Simulation summary

| formula | symmetry | case | method | remark | result |
|---|---|---|---|---|---|
| a-In–Ga–Zn–O with cation ratio In:Ga:Zn = 5:1:3 | - | H atom (of a hydroxyl; nearest O at 1.007 and 1.63 Å; its O has Zn at 2.02 Å (which has 5 O), In at 2.17 Å (5 O), In at 2.54 Å (6 O)) at interstitial H (charge -1; as a hydroxyl; nearest metals Zn at 2.3 Å, In at 2.6 Å, Ga at 2.8 Å, In at 2.9 Å and Zn at 3.0 Å) | LAK on r2SCAN geometries | such values missed their lab check, which had only other elements; a learned potential made the glass; it may ionize in a larger cell; metals trap two of the electrons, and in HSE06 such forms are almost never as stable as charge +1 | quadrupole coupling C_Q of ²H 0.176 MHz; field-gradient asymmetry η 0.05 |
| o-HfO2 | Pca21, no. 29 | hafnium-site silicon adjacent to an oxygen vacancy, q = 0, 3-coordinate O site, point group C1 | HSE06 at r2SCAN's lattice | - | mean distance from Si to 2 O neighbours (for the defect's Si) 1.751 Å |
| gas-phase dissociative ionization e⁻ + Co(MeCp)(chd) → Co(MeCp)⁺ + chd + 2 e⁻ | - | chd: 1,3-cyclohexadiene | r2SCAN-D4//ωB97X-D3(BJ) | not checked against measurements; the double hybrid and the other functionals disagree | thermochemical threshold energy at 0 K 9.84 eV |
| C diffusion along the Σ5 (310)[001] symmetric tilt grain boundary in fcc Ir | - | - | RPBE | the same calculation in r2SCAN missed its lab check | segregation energy from its most stable site in bulk Ir (negative if bound) -1.70 eV |
| step CH3CH(CH3)OH* → CH3C(CH3)OH* + H* on DMBD-precovered Ru(0001) (1.3 DMBD/nm²) | - | 1.59 nm² cell, dmbd: 2,3-dimethylbutadiene | harmonic transition-state theory on optB88-vdW//rev-vdW-DF2 | the same calculation in rev-vdW-DF2 missed its lab check on clean surfaces' barriers; any barrier to entering the layer is left out; may be too fast, as any rise to the separated fragments isn't counted | log10 of the reaction probability per collision from the gas (300 °C, if the layer doesn't block it) -2.9 |
| polar orthorhombic (Pca2_1) Hf0.5Zr0.5O2, Al on 3.12% of cation sites, Sc on 3.12% of cation sites, compensating O vacancies on 1.56% of O sites | - | stress-free boundary conditions, one quasirandom Hf15Zr15AlScO63 simulation cell, whole-cell polarization switching that swaps polar and spacer layers | DFT (LDA) | not checked against measurements | energy of the reversed state relative to the start, with the dopants left in place 21.6 meV per formula unit; spontaneous polarization (half the charge switched along c) 49.8 μC/cm² |
| α-SnO | P4/nmm, no. 129 | hydrogen in an interstitial position adjacent to hydrogen in an interstitial position, charge +2, C1 symmetry, local vibrational mode: the 2nd highest of 6, mainly a stretch of O-H | HSE06 at r2SCAN's lattice | the structure may be metastable in r2SCAN | harmonic wavenumber 3393 cm-1 |
| aqueous cleavage of the Si-O bond of Si(OH)-O at a corner of the cube Si8O12, whose other corners bear H (a cluster model of SiO2) by HF2⁻ | - | 3 additional explicit H₂O, etchant at 1 mol L⁻¹, associative reaction path | ωB97M-V/SMD//B3LYP-D4 | this method missed its lab check | zero-point part of the Gibbs energy barrier at 25 °C 11.9 kJ/mol; thermal enthalpy part of the Gibbs energy barrier at 25 °C -0.3 kJ/mol |
| amorphous Ga-Zn oxide (Ga:Zn = 1:1) | - | 90 O atoms, defect-free, quenched sample 5 | r2SCAN with semicore states | such values missed their lab check; a learned potential made the glass | mean size of the quadrupole coupling C_Q of ¹⁷O (over all) 4.36 MHz; mean size of the quadrupole coupling C_Q of ¹⁷O (over the 63 bonded to 3 metals) 4.94 MHz; mean size of the quadrupole coupling C_Q of ¹⁷O (over the 27 bonded to 4 metals) 3.01 MHz |
| a-In–Ga–Zn–O with cation ratio In:Ga:Zn = 2:3:1 | - | O atom (bonded to 2 In and 2 Ga; 3.83 Å from the defect) at interstitial H (charge +1; as a hydroxyl; nearest metals Ga at 2.4 Å, Ga at 2.6 Å, In at 2.7 Å, Ga at 2.8 Å and Ga at 3.0 Å) | HSE06 on r2SCAN geometries | such values missed their lab check; a learned potential made the glass | quadrupole coupling C_Q of ¹⁷O 2.92 MHz |
| the reaction Sc(acac)3* → Sc(CH3C(O)CHC(CH2)O)(acac)2* + H* on Al/Sc-terminated Al3Sc(111) precovered with 15.3 Al per nm² | - | 2.03 nm² cell, acac: acetylacetonate | harmonic transition-state theory on rev-vdW-DF2 | this method missed its lab check on clean surfaces' barriers; the surface itself rearranges; the layer rearranges into a higher form than its reference, and a lower one may exist; may be too fast, as any rise to the separated fragments isn't counted | log10 of the reaction probability per collision from the gas (300 °C) 0.0 |
| alpha-Al2O3 | R-3c | Hf on Al's site next to interstitial H, net spin 1 μB at charge -1 and 0 μB at charge -2, in a metastable form at charge -1 | DD-r2SCAN | - | transition level above valence band (-1/-2) 8.08 eV; transition level below conduction band (-1/-2) 2.07 eV |
| clean Ta(110) | - | ordered monolayer of the sulfonic acid C8H18O3S (R-SO3H → RSO3* + ½ H2, R = octyl), coverage 5.21 molecules nm⁻², 2 per surface cell | rev-vdW-DF2 | this kind of calculation missed its lab check; such changes were mostly too negative | change in work function on coating -2.68 eV |
| p(2×1)-O/Mo(110) (0.5 ML, threefold hollow) | - | Ti atom (in C9H21O3Ti; bonded to 3 O, and to 2 O of the surface) of reacted Ti(OiPr)4 (split into C9H21O3Ti (on Mo and O) and C3H7O (on Mo)), coverage = 0.55/nm2 | r2SCAN ΔSCF on r2SCAN+rVV10 geometries | not checked against measurements; other products may be lower; less sure for a transition metal in a compound | core-level Ti 2p3/2 binding-energy shift (relative to Ti bonded to 4 O in gaseous Ti(OiPr)4, after adding the adsorbate-free surface's work function) -1.00 eV; initial-state part of the Ti 2p3/2 shift (relative to Ti bonded to 4 O in gaseous Ti(OiPr)4, after adding the adsorbate-free surface's work function) 1.98 eV; final-state (screening) part of the Ti 2p3/2 shift (relative to Ti bonded to 4 O in gaseous Ti(OiPr)4, after adding the adsorbate-free surface's work function) -2.98 eV |
| V_O + H near the HfO2/GaN(0001) interface | - | GaN(0001)/a-HfO2, Ga face, interface 1, distance 0.8 Å into a-HfO2 | TASK | one site in one model; a metastable level in HSE06; the glass itself may hold the carrier; the passivant doesn't stay bonded at the defect; includes a wider rearrangement of the stack; the same calculation in HSE06 missed its lab check | transition level above valence band of GaN (+2/+1) 0.08 eV |
| wurtzite GaN | P63mc | Fe on Ga's site next to Sn on Ga's site, charge +1, spin 5/2, about Cs symmetry | DD-PBE0 on HSE06 geometries | - | net spin on all the Fe atoms 4.06 electrons; net spin on all the Ga atoms 0.11 electrons; net spin on all the N atoms 0.81 electrons; net spin on all the Sn atoms 0.01 electrons |
| a shorted capacitor of polar (Pca21) Hf0.5Zr0.5O2 (001) between Mo(110) electrodes | - | 8 cation planes thick, ordered alloy, bcc Mo strained to fit the film, abrupt single-domain model, polarization counted from cubic fluorite, with Nb in place of the metal of the electrode's first plane at its top interface, polarized away from the top interface | RPBE on r2SCAN+rVV10 geometries | not checked against measurements | out-of-plane electric field in the film (negative if it opposes the polarization) 3.2 MV/cm |
| one N atom replacing one O atom in amorphous Ga-Zn oxide (Ga:Zn atomic ratio 2:1) | - | at the oxygen site bound to gallium at 1.83 and 1.84 Å and to zinc at 2.02 Å before defect formation | HISS | a learned potential made the glass; not checked against measurements, and a related check on crystals missed; a single hole may be bound too weakly; one site in one model | effective correlation energy U 1.46 eV |
| GaAs | - | calcium in an interstitial position, in the lowest-energy configuration along its migration path | DFT-r2SCAN | this method missed its lab check | relaxation volume (charge +2, Fermi level at the valence band top) 29.1 Å³; relaxation volume (charge +2, Fermi level at the conduction band bottom) 64.6 Å³ |
| silyl-transfer reaction BBr3 + SiHCl3 → BBr2SiCl3 + HBr in the gas phase | - | - | CCSD(T)//ωB97X-D3(BJ) | not checked against measurements; its basis overbinds saddles with such heavy atoms, so the barrier is probably too low | activation enthalpy at 298 K (from separated reactants, singlet path) 159.6 kJ/mol |
| Si | - | substitutional gold dopant adjacent to lithium in an interstitial position, charge 0, C3v symmetry, atom: the defect's Li, with 9 Si and 1 Au as neighbours | DFT-r2SCAN | the ground state's spin is unsure | on-site force constant (stiffest axis, with all other atoms held) 4.99 eV/Å²; on-site force constant (middle axis, with all other atoms held) 3.94 eV/Å²; on-site force constant (softest axis, with all other atoms held) 3.93 eV/Å² |
| Ni(acac)2 adsorbed on Ni/Si-terminated NiSi(111) precovered with 7.8 Ni per nm² | - | 1.54 nm² cell, acac: acetylacetonate | r2SCAN+rVV10//rev-vdW-DF2 | the same calculation in rev-vdW-DF2 missed its lab check on clean surfaces | adsorption energy (negative if bound) -3.37 eV; change in adsorption energy from the clean surface (positive if weaker) -0.51 eV |
| reaction SiH3Cl* → SiH2Cl* + H* on Si-terminated PtSi(011) (axes b < a < c) precovered with 5.1 F per nm² | - | A = 1.58 nm² | harmonic transition-state theory on r2SCAN+rVV10//rev-vdW-DF2 | the same calculation in rev-vdW-DF2 missed its lab check on clean surfaces' barriers; any barrier to entering the layer is left out | log10 of the reaction probability per collision from the gas (300 °C, if the layer doesn't block it) -6.0 |
| a-In–Ga–Zn–O with cation ratio In:Ga:Zn = 2:1:3 | - | O atom (bonded to 4 In; 3.93 Å from the defect) at an O vacancy with one H 2.6 Å away (charge -1; as H on metal; the missing O was bonded to 3 In and 1 Zn; the metals nearest to the vacant site are In at 1.8 Å, Zn at 2.3 Å, In at 2.3 Å, In at 2.6 Å and Zn at 2.8 Å) | HSE06 on r2SCAN geometries | such values missed their lab check; a learned potential made the glass; it may ionize in a larger cell; metals trap two of the electrons, and in HSE06 such forms are almost never as stable as charge +1 | quadrupole coupling C_Q of ¹⁷O -2.52 MHz |
| 4H-SiC | - | carbon-site chlorine adjacent to silicon-site phosphorus, 4H polytype, charge +2, on the C site with 4 Si at 1.89 Å and the Si site with 4 C at 1.89 to 1.90 Å, atom: C with 1 P at 1.80 Å and 3 Si at 1.91 to 1.92 Å, 1.8 Å from the defect | DFT-r2SCAN | - | Bader charge of C (ground state) -2.48 e; change in the Bader charge of C (from the perfect crystal) 0.25 e |
| a-Ga2O3 | - | O atom (bonded to 3 Ga; 2.74 Å from the defect) at an O vacancy (charge +2; the missing O was bonded to 3 Ga; nearest metals Ga at 1.8 Å, Ga at 2.5 Å, Ga at 2.5 Å, Ga at 2.5 Å and Ga at 3.1 Å) | LAK on r2SCAN geometries | such values missed their lab check; a learned potential made the glass; includes a lasting rearrangement of the glass | quadrupole coupling C_Q of ¹⁷O 5.60 MHz |
| ZrCp(NMe2)3 adsorbed on fluorinated rutile SnO2(110), with 4.7 terminal F and 4.7 bridging F per nm² | - | non-dissociative adsorption, θ = 0.78 nm⁻² | r2SCAN+rVV10 | not checked against measurements; the gap nearly closes, so it's sensitive to the cell and method; a lower structure may have been missed; depends on the slab's thickness; at best metastable, as a reacted form is lower in r2SCAN+rVV10 | adsorption energy (negative if bound) -2.02 eV |
| amorphous Ga-Zn oxide (Ga:Zn = 1:2) | - | O atom (bonded to 1 Ga and 3 Zn; 3.28 Å from the defect) at an O vacancy (charge +2; the missing O was bonded to 1 Ga and 2 Zn; nearest metals Zn at 1.8 Å, Ga at 1.9 Å, Zn at 2.2 Å, Ga at 3.1 Å and Zn at 3.4 Å) | DFT-r2SCAN | not checked against measurements; a learned potential made the glass; includes a lasting rearrangement of the glass; without the cell's charged background, about 0.2 eV higher per unit of positive charge; with the core hole its sign may differ | initial-state O 1s binding-energy shift (relative to its element's mean in the defect-free film) -0.03 eV; initial-state O 1s binding-energy shift (relative to the same atom without the defect) -0.03 eV |
| orthorhombic Hf0.5Zr0.5O2(100) on amorphous SiO2 | - | Si atom (bonded to 3 O at 1.60 to 1.68 Å and 1 Si at 2.34 Å; 3.3 Å from the defect's centre; 1.2 Å into the amorphous SiO2 from the interface) at an O vacancy with added Cl (charge -1; 0.1 Å into the amorphous SiO2 from the interface) in a stack | PBEsol ΔSCF on HSE06 geometries | atoms' shifts narrowly missed their lab check; one small model of the interface; the alloy is an ordered stand-in; includes a wider rearrangement of the stack; atoms move off their sites; the frozen core made Si's shifts 12% too large in test molecules | core-level Si 2p binding-energy shift (relative to the mean line inside the amorphous SiO2 without the defect) -1.09 eV; initial-state part of the Si 2p shift (relative to the mean line inside the amorphous SiO2 without the defect) -0.21 eV; final-state (screening) part of the Si 2p shift (relative to the mean line inside the amorphous SiO2 without the defect) -0.88 eV |
| the gas-phase ligand exchange RuOF4 + TiCl4 → RuOClF3 + TiCl3F | - | - | transition-state theory with Eckart tunneling on ωB97M-V//ωB97X-D3(BJ) | not checked against measurements | log10 of the rate constant in cm³ molecule⁻¹ s⁻¹ (100 °C, high-pressure limit) -16.3; log10 of the rate constant in cm³ molecule⁻¹ s⁻¹ (200 °C, high-pressure limit) -15.9; log10 of the rate constant in cm³ molecule⁻¹ s⁻¹ (300 °C, high-pressure limit) -15.6; log10 of the rate constant in cm³ molecule⁻¹ s⁻¹ (400 °C, high-pressure limit) -15.4 |
| Cd–Se bond cleavage in Cd(OH)(H2O)2-SeH (a cluster model of CdSe) by OH⁻ in aqueous solution | - | hydrolysis in 1 M etchant with 3 extra explicit solvent waters | r2SCAN-D4/SMD//B3LYP-D4 | this method missed its lab check; includes the metal's uptake of water; the metal may hold too few waters | Gibbs energy of the reactant complex relative to the separated reactants (25 °C) -30.3 kJ/mol; Gibbs energy of the transition state relative to the separated reactants (Cd-Se breaks, 25 °C) 31.2 kJ/mol; Gibbs energy of the product complex relative to the separated reactants (25 °C) 19.5 kJ/mol |
| amorphous In-Zn oxide (In:Zn = 5:1) | - | O atom (neighbours Zn at 2.00 Å (which has 5 O), Zn at 2.02 Å (4 O), Zn at 2.16 Å (5 O), In at 2.18 Å (5 O); 2.75 Å from the defect) at an O vacancy (charge 0; the missing O was bonded to 3 In; nearest metals In at 1.8 Å, In at 1.9 Å, In at 2.2 Å, Zn at 3.4 Å and Zn at 3.5 Å), 1 eV broadening, energy scale calibrated to ZnO's measured peak | r2SCAN with a full core hole | such values missed their lab check; a learned potential made the glass; it may ionize in a larger cell; includes a lasting rearrangement of the glass | onset of the O K-edge absorption (where the cross-section reaches 0.25 Mb) 531.56 eV; centroid of the O K-edge absorption (over 528 to 548 eV) 538.27 eV; peak energy of the O K-edge absorption (1st of 3 peaks) 534.5 eV; peak energy of the O K-edge absorption (2nd of 3 peaks) 537.4 eV; peak energy of the O K-edge absorption (3rd of 3 peaks) 541.5 eV |